Computed values

HZO (space group Pc), Mn$_{Hf}$, alloy with ordered site occupancies, energetically preferred defect structure taken separately for each charge by HSE06 hybrid DFT (remark: not checked against measurements) => double acceptor level (2−/1−) above E$_v$ 2.74 eV, shift per unit pressure of the (-1/-2) defect level measured from the valence band edge, E$_T$ − E$_V$ 40 meV/GPa, pressure coefficient of the (-1/-2) transition level relative to the conduction band, as depth below the CBM -29 meV/GPa
amorphous Ga-Zn-O with Ga:Zn = 2:1, H atom (neighbours Zn at 1.72 Å (which has 3 O), Zn at 1.81 Å (4 O), Zn at 1.92 Å (4 O); nearest O at 2.60 and 2.65 Å) at interstitial H (charge -1; as H on metal; nearest metals Zn at 1.7 Å, Zn at 1.8 Å, Zn at 1.9 Å, Ga at 3.1 Å and Ga at 3.5 Å) by HSE06 on r2SCAN geometries (remark: such values missed their lab check, which had only other elements; a learned potential made the glass; usually not the lowest form at this charge; includes a lasting rearrangement of the glass) => nuclear quadrupole coupling constant C_Q of ²H 0.049 MHz, electric field gradient asymmetry parameter 0.61